Calculated properties

Task: estimate the SevenNet-l3i5 (machine-learned potential) result for Ta6MoW4Fe (Imm2).
Answer: E_f -0.1 eV per atom

Q: What does HSE06 hybrid DFT give for Cd2SnPb3Te6 (P-3m1, #164) (P-3m1 ordering, 0% unlike pairs)?
A: The E_f is -0.4 eV per atom.

Q: What does mBEEF give for Al2ZnTe4 (P-42m, #111)?
A: The E_f is -0.6 eV per atom.

Q: What does DFT (PBEsol) give for Zn2AgMgTe4 (Ama2, #40)?
A: The E_f is -0.3 eV per atom.

Q: What does r²SCAN+SOC give for Ga2CaSb (P4/mmm, #123)?
A: The E_f is -0.4 eV per atom.

Task: estimate the PBEsol+D3 result for Ca2SrBaS8 (P422, #89) (remark: doubtful: it includes the strain energy of another functional's geometry).
Answer: E_f -1.7 eV per atom

Q: What does RPA@r²SCAN give for HfCrF6 (I4/mmm, #139) (in the ferromagnetic phase)?
A: The E_f is -3.4 eV per atom.

Q: What does PET-MAD-S 1.6 (machine-learned potential) give for GaInK2Te4 (I-4, #82) (I-4 ordering, 33% unlike pairs)?
A: The E_f is -0.8 eV per atom.

Task: estimate the r2SCAN meta-GGA result for SnCdPb2Te4 (Cmme, #67).
Answer: E_f -0.4 eV per atom

Q: What does DFT (PBEsol) give for Pd3NiSn2Sb6 (R-3)?
A: The E_f is -0.3 eV per atom.

Task: estimate the MACE-MPA-0+D3(BJ) (machine-learned potential) result for Ag2HgGeS2Se2 (Fmm2).
Answer: E_f -0.2 eV per atom

Task: estimate the rev-vdW-DF2 result for BiCaF6 (C2/m, #12).
Answer: E_f -2.8 eV per atom

Task: estimate the vdW-DF2 result for P2O3 (R3m, #160).
Answer: E_f -1.6 eV per atom
In the lab, P4O6 (P21/m) shows a formation enthalpy of -1640.1 kJ/mol (298 K).

Q: What does DFT (PBEsol) give for Sb2S2Se (I4_1md, #109)?
A: The E_f is -0.1 eV per atom.

Task: estimate the r2SCAN meta-GGA result for SnCdO2 (Pmn2_1, #31).
Answer: E_f -1.1 eV per atom

Task: estimate the HSE06 hybrid DFT result for VTaHf5C3 (P3m1, #156) (remark: doubtful: it includes the strain energy of another functional's geometry).
Answer: E_f -0.5 eV per atom

Task: estimate the rVV10 result for C6H4F4Cl2N2 (P-1, #2).
Answer: E_f -0.5 eV per atom

Task: estimate the r2SCAN meta-GGA result for Ge2Si5C5Sn2 (R3m).
Answer: E_f 0.4 eV per atom

Task: estimate the MS0 result for GeSi6C (Amm2) (remark: doubtful: it includes the strain energy of another functional's geometry).
Answer: E_f 0.3 eV per atom

Q: What does DFT-LDA give for VFeIr2 (Pmmm) (remark: doubtful: it includes the strain energy of another functional's geometry)?
A: The E_f is -0.3 eV per atom.

Task: estimate the DFT-LDA result for Cu8Ag (P-31m, #162) (remark: doubtful: it includes the strain energy of another functional's geometry).
Answer: E_f 0.1 eV per atom

Task: estimate the r2SCAN meta-GGA result for Sn2Sc6N (P-3m1, #164).
Answer: E_f -0.9 eV per atom

Q: What does rVV10 give for C4H4AlI3N2 (P-1, #2)?
A: The E_f is -0.4 eV per atom.

Q: What does r2SCAN meta-GGA give for AgCo2Si4 (R-3m, #166)?
A: The E_f is -0.2 eV per atom.